First-principles data

P-4m2 GaAlAs2 doped with 1.4×10²¹ cm⁻³ O (6.25% of the As sites), ordered alloy, periodic array of neutral dopants, at the undoped r2SCAN lattice, site symmetry mm2, no spin-orbit coupling
functional: r²SCAN
remark: not checked against measurements; another form is close in energy, and other methods may prefer it
theoretical mean energy of the majority-spin in-gap impurity band above the valence band maximum: 0.89 eV
theoretical onset of the in-gap majority-spin impurity band (VBM set to zero): 0.46 eV
theoretical top of the majority-spin in-gap impurity band relative to the VBM: 1.01 eV
in-gap impurity band filling (majority spin): 99 %
O site-projected character of the majority-spin impurity band (IB) within the bandgap: 8 %
in-gap IB weight on the NN atoms of O (majority spin, ↑): 41 %

In2O3 (Ia-3) with Pb on 6.25% of the In sites (1.9×10²¹ cm⁻³), periodic array of neutral dopants, site beside 6 O, at the undoped r2SCAN lattice, site symmetry 2, no spin-orbit coupling
functional: TASK on r²SCAN geometries
remark: not checked against measurements; another form is close in energy, and other methods may prefer it; its carriers are neither clearly free nor bound
theoretical mean energy of the majority-spin in-gap impurity band above the valence band maximum: 2.47 eV
theoretical onset of the in-gap majority-spin impurity band (VBM set to zero): 1.82 eV
theoretical top of the majority-spin in-gap impurity band relative to the VBM: 2.59 eV
in-gap impurity band filling (majority spin): 89 %
Pb site-projected character of the majority-spin impurity band (IB) within the bandgap: 35 %
in-gap IB weight on the NN atoms of Pb (majority spin, ↑): 47 %

AlSb (F-43m) with C on 6.25% of the Al sites (1.1×10²¹ cm⁻³), periodic array of neutral dopants, at the undoped r2SCAN+rVV10 lattice, no spin-orbit coupling
functional: r²SCAN
remark: not checked against measurements
theoretical mean energy of the majority-spin in-gap impurity band above the valence band maximum: 0.65 eV
theoretical onset of the in-gap majority-spin impurity band (VBM set to zero): 0.23 eV
theoretical top of the majority-spin in-gap impurity band relative to the VBM: 0.77 eV
in-gap impurity band filling (majority spin): 72 %
C site-projected character of the majority-spin impurity band (IB) within the bandgap: 16 %
in-gap IB weight on the NN atoms of C (majority spin, ↑): 49 %

cubic BN (F-43m) with Ge on 6.25% of the N sites (5.3×10²¹ cm⁻³), periodic array of neutral dopants, at the undoped r2SCAN lattice, site symmetry -43m, no spin-orbit coupling
functional: r²SCAN
remark: not checked against measurements; another form is close in energy, and other methods may prefer it; its carriers are neither clearly free nor bound; the valence band edge is ill-defined
theoretical mean energy of the majority-spin in-gap impurity band above the valence band maximum: 1.47 eV
theoretical onset of the in-gap majority-spin impurity band (VBM set to zero): 1.04 eV
theoretical top of the majority-spin in-gap impurity band relative to the VBM: 2.05 eV
in-gap impurity band filling (majority spin): 99 %
Ge site-projected character of the majority-spin impurity band (IB) within the bandgap: 34 %
in-gap IB weight on the NN atoms of Ge (majority spin, ↑): 28 %